Simulation summary

compound & space group & system & functional & remark & result & experimental value \\
\hline
PuF$_{3}$ & P6$_{3}$/mmc & - & DFT-LDA & - & max. atomic spin moment m$_{s}$ 4.694 μ_B & - \\
FeBi$_{2}$ & I4/mcm & spin spiral, turn angle 90° & DFT-LDA & - & net magnetic moment μ 0.00 μB per atom & - \\
Ga$_{4}$As$_{3}$Bi & P$\bar{4}$3m & +4.5% [001]/[110] shear strain & DFT (PBEsol) & doubtful: the k-mesh, or the interpolation on it, may be too coarse & strain energy 6.262 meV per atom; τ$_{shear}$ 1.874 GPa & - \\
NbMo$_{3}$Se$_{6}$Te$_{2}$ & P3m1 & -1.6% (0001) biaxial strain & HSE06+D3(BJ) & doubtful: the average over energy may be far from the value at the Fermi level itself, and can even change the other way & D(E) averaged from about 0.4 eV below to about 0.4 eV above E$_{F}$ 0.209 states/eV per atom & - \\
Ba2AsVN4 & P4mm & - & DFT (PBEsol) & - & atomic volume 15.5 Å3/atom & - \\
Mn$_{3}$Si & Fm$\bar{3}$m & +1% (001) biaxial strain & r2SCAN+SOC & - & D(E) averaged from about 0.2 eV below to about 0.2 eV above E$_{F}$ 0.462 states/eV per atom; max. atomic spin moment m$_{s}$ 1.695 μ_B; maximum absolute site-resolved orbital moment m$_{orb}$ 0.017 μ_B & unstrained Mn3Si (D0_3, Fm-3m): ordered moment = 1.72 μB (for Mn, 4.2 K, C site) \\
Cs$_{2}$UO$_{4}$ & Cmmm & - & DFT (PBEsol) & - & computed minimum direct energy gap 2.081 eV & - \\
RbHgTlCl$_{6}$ & P312 & - & HSE06 hybrid DFT & - & computed energy gap 3.35 eV & - \\